First-principles data

The Mössbauer hyperfine parameters of 197Au in Pd₂CuAu (No. 166) was studied in r2SCAN, where its quadrupole splitting ΔEQ of Au equals 0.30 mm/s, its Vzz at the Au nucleus equals 2.81 ×10²¹ V/m² and its ηQ(Au) equals 0.00. Conduction-band electrons in La₂YInO₆ (No. 14) was studied in HSE06 + SOC, where its maximum PF/τ at 300 K equals 3.2 ×10¹⁰ W/(m K² s). Within r2SCAN, RhIrIn₂ (No. 47) is found to have a ηQ(Rh) of 0.21, a Vzz at the Ir nucleus of 9.79 ×10²¹ V/m², a ηQ(Ir) of 0.02, an absolute value of eQV_zz/h at the iridium nucleus of 193 MHz and a highest nuclear quadrupole resonance frequency of iridium of 96.6 MHz. AuSc₄TeSe₂ (No. 10) was studied in r2SCAN, where its Vzz at the Au nucleus equals -27.2 ×10²¹ V/m², its ηQ(Au) equals 0.55, its absolute value of eQV_zz/h at the gold nucleus equals 360 MHz and its highest nuclear quadrupole resonance frequency of gold equals 189 MHz. Mo_V in αII-VO(PO₄) (in the growth that favours it most) was studied in r²SCAN+rVV10 with HSE06 band edges (remark: further charges may be stable), where its charge-state +1 formation energy (EF at the VB maximum) equals -1.94 eV and its charge-state 0 formation energy (EF at the VB maximum) equals 0.24 eV. SrAu₄Al₄ (No. 87) was studied in r2SCAN, where its Vzz at the Au nucleus equals 34.9 ×10²¹ V/m² and its ηQ(Au) equals 0.35. LaRhPt (Imma) was studied in r2SCAN, where its Vzz at the La nucleus equals -1.51 ×10²¹ V/m². V_In in InGa₃As₄ (No. 215) was studied in r²SCAN+rVV10 with HSE06 band edges (remark: further charges may be stable), where its (+3/+1) charge transition level above the VBM equals 0.22 eV and its (+3/+1) charge transition level below the CBM equals 0.78 eV. Within r²SCAN+rVV10, Ba₄IrAuI₂ (No. 10) is found to have an absolute value of eQV_zz/h at the gold nucleus of 159 MHz and a highest nuclear quadrupole resonance frequency of gold of 87.3 MHz. Within r2SCAN, the Ge–Al₀.₉Mg₀.₁O₁.₄₅ interface (remark: a learned potential made the glass; this method failed its lab check) is found to have a density ρ of the insulating film of 3.007 g/cm³ and an electronic contribution to the insulator's dielectric constant of 2.719. Within r2SCAN, Ce2GeNbN5 (Cmc21) is found to have a mean Bader basin volume V_Bader of Ce of 16.3 Å^3, a mean Bader basin volume V_Bader of Ge of 8.8 Å^3, a mean Bader basin volume V_Bader of Nb of 10.5 Å^3 and a mean Bader basin volume V_Bader of N of 12.9 Å^3. Within r²SCAN+rVV10, LiHgBr₃ (No. 36) is found to have a Vzz at the Li nucleus of -0.029 ×10²¹ V/m², an absolute value of eQV_zz/h at the lithium nucleus of 0.028 MHz, a highest nuclear quadrupole resonance frequency of lithium of 0.015 MHz, a Vzz at the Hg nucleus of -22.7 ×10²¹ V/m² and a ηQ(Hg) of 0.07. Within r²SCAN+rVV10, the 1T-TaSe₂/1L ZrS₃ junction is found to have a sheet-induced vacuum level shift of 0.005 eV. Zr₃Ir₂In₃ (No. 189) was studied in r2SCAN, where its absolute value of eQV_zz/h at the iridium nucleus equals 518 MHz and its highest nuclear quadrupole resonance frequency of iridium equals 259 MHz. Ba2PtSn2 (C2/m) was studied in r2SCAN, where its Vzz at the Pt nucleus equals 21.7 ×10²¹ V/m² and its ηQ(Pt) equals 0.38. Within r²SCAN+rVV10, K₂NpSnCl₈ (No. 10) is found to have a saturation magnetic polarisation Js of 0.091 T. Fᵢ in Sr₂NF (No. 227) (in the growth that favours it most) was studied in r²SCAN with HSE06 band edges (remark: further charges may be stable), where its charge-state 0 formation energy (EF at the VB maximum) equals 0.92 eV and its charge-state -1 formation energy (EF at the VB maximum) equals 1.58 eV. BiFeO (P2/c) was studied in r²SCAN+rVV10, where its bismuth 6s density of states at the Fermi energy per eV per bismuth atom equals 0.023, its bismuth 6p density of states at the Fermi energy per eV per bismuth atom equals 0.25, its iron 3d density of states at the Fermi energy per eV per iron atom equals 0.48 and its oxygen 2p density of states at the Fermi energy per eV per oxygen atom equals 0.032. Within r²SCAN+rVV10, YSe₃ (No. 63) is found to have a luminous transmittance T_lum for a 10 nm thin film of 56 %. Hᵢ-Oᵢ in monoclinic HfO₂ was studied in HSE06, where its metastable (+3/+2) charge transition level above the VBM equals 0.77 eV, its metastable (+3/+2) charge transition level below the CBM equals 4.95 eV, its metastable (+2/+1) charge transition level above the VBM equals 0.57 eV, its metastable (+2/+1) charge transition level below the CBM equals 5.15 eV, its metastable (+1/0) charge transition level above the VBM equals 2.52 eV and its metastable (+1/0) charge transition level below the CBM equals 3.20 eV. tetragonal Ti₂N(210)/monoclinic Co₂Al₉(101) was studied in r²SCAN+rVV10 (remark: the work of separation and contact potential missed their lab checks), where its contact potential equals -0.27 eV. Within r²SCAN + SOC, SrIn₂N₂ (No. 194) (remark: The undoped crystal's own electrons and holes change the coefficient by 10 μV/K or more up to 10¹⁹ per cm³ at 900 K, and the second set's often at heavier doping and lower temperature too. Those values hang on the gap, and on giving electrons and holes the same relaxation time. r2SCAN usually makes a gap too narrow. HSE06 gives these bands a gap of 1.12 eV) is found to have an intrinsic electron or hole concentration at 300 K of 3.3e+13 cm⁻³. Within HSE06, Bᵢ in RbNa₂BO₃ (No. 59) (remark: further charges may be stable) is found to have a (+3/+1) charge transition level above the VBM of 1.82 eV, a (+3/+1) charge transition level below the CBM of 3.03 eV, a (+1/0) charge transition level above the VBM of 2.89 eV and a (+1/0) charge transition level below the CBM of 1.96 eV. K_Na in KNaLaNbO₅ (No. 129) (in the growth that favours it most) was studied in r²SCAN with HSE06 band edges (remark: further charges may be stable), where its formation energy for EF in the middle of the band gap equals 0.46 eV. Within r²SCAN + SOC, Nb₄FeBi₂ (No. 140) is found to have an anisotropy constant K of 0.27 MJ/m³ and an E_MCA of 0.24 meV per magnetic atom. LiMg4Os2H13 (P63/mmc) was studied in r2SCAN, where its absolute value of eQV_zz/h at the osmium nucleus equals 1.77 MHz and its highest nuclear quadrupole resonance frequency of osmium equals 0.887 MHz. Within GW (G0W0@r²SCAN), Cu2SiTe2Se (Cmc21) is found to have a calculated lowest direct bandgap of 1.21 eV, a calculated E_gap with SO coupling of 1.00 eV and a calculated minimum direct band gap with spin-orbit coupling of 1.10 eV. Within r2SCAN, amorphous Co55Si19B16Ta10 (remark: a learned potential made the glass; the density missed its lab check) is found to have a mean coordination by solid-angle shells of 11.645 and a mean bond length by solid-angle shells of 2.46 Å. Within r²SCAN + SOC, HfFeCo (No. 74) is found to have an orbital magnetic moment of hafnium with spins along c of -0.041 μB and an orbital moment μL of Hf for b-axis magnetisation of -0.032 μB. the LaAl₀.₇₅Lu₀.₂₅O₃/KNbO₃ heterojunction, coherently strained to (001)-oriented SrTiO₃ was studied in a dielectric-dependent hybrid + SOC (remark: the hole barrier from the first layer into the second missed its lab check), where its hole barrier from LaAl₀.₇₅Lu₀.₂₅O₃ into KNbO₃ equals 0.097 eV. Within r²SCAN + SOC, hole carriers in RbKS (No. 62) is found to have a maximum PF/τ at 300 K of 6.4 ×10¹⁰ W/(m K² s), a maximum PF/τ at 600 K of 10 ×10¹⁰ W/(m K² s) and a maximum PF/τ at 900 K of 11 ×10¹⁰ W/(m K² s). Within r2SCAN, NdNpO₄ (No. 166) (remark: 4f levels left out) is found to have an E_form (SOC) of -3.593 eV atom⁻¹.